DFT results

bare Ge(100) in the p(2×2) buckled-dimer reconstruction, C atom (in CH2; bonded to 2 H, and to 2 Ge of the surface) of reacted CH2 (inserted into a surface Ge-Ge bond), areal coverage of 0.78 per square nanometer by PBEsol ΔSCF on r²SCAN+rVV10 geometries (remark: other products may be lower) => core-level C 1s binding energy (from the vacuum level of the adsorbate-free surface, calibrated to one measured line) 288.40 eV
pristine hexagonal La<sub>2</sub>O<sub>3</sub>(0001), C atom (bonded to 3 H and Si; one of 6 alike) of intact adsorbed SiMe3(NHSiMe3), areal coverage of 0.83 per square nanometer by r²SCAN ΔSCF on r²SCAN+rVV10 geometries (remark: its lab check passed, but had no case like this; a little less sure, as it converged slowly) => core-level C 1s binding energy (from the vacuum level of the adsorbate-free surface, calibrated to one measured line) 289.15 eV
F-terminated monoclinic HfO<sub>2</sub>(001) (7.6 bridging F/nm²), C atom (in C5HF6O2; bonded to 3 F and C; C-F 1.32 to 1.39 Å, C-C 1.55 Å) of reacted hexafluoroacetylacetone (enol) (split into C5HF6O2 (on Hf) and H (on O)), areal coverage of 0.95 per square nanometer by HSE06 ΔSCF on r²SCAN+rVV10 geometries (remark: its lab check passed, but had no case like this; one of several forms of this termination; the surface is metastable, as it has a lower form; other products may be lower; less sure, as electrons probably drifted into a level that the hole pulls down) => core-level C 1s binding energy (from the vacuum level of the adsorbate-free surface, calibrated to one measured line) 298.78 eV
bare Cu(111), C atom (in a molecule with no bond to the surface; bonded to 2 H and 2 C) of intact adsorbed Si(nPr)Cl3, coverage 1.14 per nm² by r²SCAN ΔSCF on r²SCAN+rVV10 geometries (remark: its lab check passed, but had no case like this; at best metastable, as a reacted form is lower) => core-level C 1s binding energy (from the Fermi level, calibrated to one measured line) 285.03 eV
bare amorphous Al2O3, C atom (bonded to 3 H and Al; one of 2 alike) of intact adsorbed AlMe3, coverage 0.90 per nm² by PBEsol ΔSCF on r²SCAN+rVV10 geometries (remark: its lab check passed, but had no case like this; one small patch, and a learned potential made the glass; at best metastable, as a reacted form is lower) => core-level C 1s binding energy (from the vacuum level of the adsorbate-free surface, calibrated to one measured line) 289.03 eV
adsorbate-free Mo (110) facet, C atom (bonded to 3 H and Hf, and to 3 Mo of the surface) of intact adsorbed Hf(MeCp)2Me(OMe), areal coverage of 0.65 per square nanometer by r²SCAN ΔSCF on r²SCAN+rVV10 geometries (remark: its lab check passed, but had no case like this; partly dissociated, with a bond stretched by over 18%; at best metastable, as a reacted form is lower) => core-level C 1s binding energy (from the Fermi level, calibrated to one measured line) 284.91 eV
hydroxylated (010) face of beta-Ga<sub>2</sub>O<sub>3</sub> bearing 5.8 terminal and 5.8 bridging OH groups per square nanometer, C atom (in C9H17N2Zr; bonded to 3 H and N; one of 4 alike) of the adsorbed product of the step O-H* + ZrCp(NMe2)3 → O-Zr(C5H5)(NMe2)2* + HNMe2, areal coverage of 0.73 per square nanometer by r²SCAN ΔSCF on r²SCAN+rVV10 geometries (remark: its lab check passed, but had no case like this; the product may have lower forms) => core-level C 1s binding energy (from the vacuum level of the adsorbate-free surface, calibrated to one measured line) 290.35 eV
bare Co(0001), C atom (in C3H9Si; bonded to 3 H and Si; one of 3 alike) of the adsorbed product of the step SiHMe3 → SiMe3* + H*, coverage 1.19 per nm² by PBEsol ΔSCF on r²SCAN+rVV10 geometries (remark: its lab check passed, but had no case like this; the product may have lower forms) => core-level C 1s binding energy (from the Fermi level, calibrated to one measured line) 283.42 eV
bare (001) surface of C54-TiSi<sub>2</sub>, C atom (in C6O5W; bonded to O and W; C-O 1.15 Å, C-W 2.00 Å; one of 2 alike) of reacted W(CO)6 (split into C6O5W (on Si and Ti) and O (on Si and Ti)), areal coverage of 0.64 per square nanometer by PBEsol ΔSCF on r²SCAN+rVV10 geometries (remark: its lab check passed, but had no case like this; the thin slab distorts; the surface is metastable, as it has a lower form; other products may be lower; a charge-transfer final state, so the main line may lie higher) => core-level C 1s binding energy (from the Fermi level, calibrated to one measured line) 286.20 eV
adsorbate-free Al (111) facet, C atom (in C5H7CuO2; bonded to O and 2 C; one of 2 alike) of the adsorbed product of the step Cu(acac)2 → Cu(acac)* + acac*, areal coverage of 0.91 per square nanometer by r²SCAN ΔSCF on r²SCAN+rVV10 geometries (remark: its lab check passed, but had no case like this; the product may have lower forms; a charge-transfer final state, so the main line may lie higher) => core-level C 1s binding energy (from the Fermi level, calibrated to one measured line) 286.03 eV
buckled-dimer Si<sub>0.5</sub>Ge<sub>0.5</sub>(100)p(2×2) surface without adsorbates, C atom (bonded to F and 2 C; one of 2 alike) of intact adsorbed hexafluorobutadiene, areal coverage of 0.82 per square nanometer by r²SCAN ΔSCF on r²SCAN+rVV10 geometries (remark: its lab check passed, but had no case like this; one random arrangement of the alloy; less sure, as electrons probably drifted into a level that the hole pulls down) => core-level C 1s binding energy (from the vacuum level of the adsorbate-free surface, calibrated to one measured line) 291.88 eV
NH<sub>2</sub>/H-terminated Si(100)-(2×1) (one of each per dimer, all NH<sub>2</sub> on the same side of the dimer row), C atom (in C5H2F6O2; bonded to 2 C and O) of reacted hexafluoroacetylacetone (enol) (inserted into a surface Si-Si bond), areal coverage of 0.85 per square nanometer by r²SCAN ΔSCF on r²SCAN+rVV10 geometries (remark: its lab check passed, but had no case like this; other products may be lower; less sure, as electrons probably drifted into a level that the hole pulls down) => core-level C 1s binding energy (from the vacuum level of the adsorbate-free surface, calibrated to one measured line) 291.10 eV
fluorinated wurtzite ZnO(10-10) (F coverage 11.9 nm⁻²), C atom (bonded to 2 C and N) of intact adsorbed aniline, areal coverage of 0.75 per square nanometer by r²SCAN ΔSCF on r²SCAN+rVV10 geometries (remark: its lab check passed, but had no case like this; the surface is metastable, as it has a lower form; a bond of the surface opens) => core-level C 1s binding energy (from the vacuum level of the adsorbate-free surface, calibrated to one measured line) 292.21 eV
bare Ti(0001), C atom (in C2H5O; bonded to 2 H, O and C) of reacted EtOH (split into C2H5O (on Ti) and H (on Ti)), coverage 0.84 per nm² by r²SCAN ΔSCF on r²SCAN+rVV10 geometries (remark: its lab check passed, but had no case like this; other products may be lower) => core-level C 1s binding energy (from the Fermi level, calibrated to one measured line) 286.66 eV
α-cristobalite SiO<sub>2</sub> (101) with silanol number α<sub>OH</sub> = 4.9 nm⁻² (single silanols), C atom (in C6H18N3O3Zr; bonded to 3 H and N; one of 5 alike) of the adsorbed product of the step O-Zr(NMe2)3* + O3 → O-Zr(NMe2)2(NMeCH2-OOOH)* (earlier: Zr(NMe2)4 binds at O-H and loses NMe2 as HNMe2), areal coverage of 0.61 per square nanometer by HSE06 ΔSCF on r²SCAN+rVV10 geometries (remark: its lab check passed, but had no case like this; the product may have lower forms) => core-level C 1s binding energy (from the vacuum level of the adsorbate-free surface, calibrated to one measured line) 290.89 eV
adsorbate-free Ru (0001) facet, C atom (bonded to O and Co, and to 2 Ru of the surface) of intact adsorbed Co(CO)3(NO), areal coverage of 0.99 per square nanometer by r²SCAN ΔSCF on r²SCAN+rVV10 geometries (remark: its lab check passed, but had no case like this; partly dissociated, with a bond stretched by over 18%) => core-level C 1s binding energy (from the Fermi level, calibrated to one measured line) 285.40 eV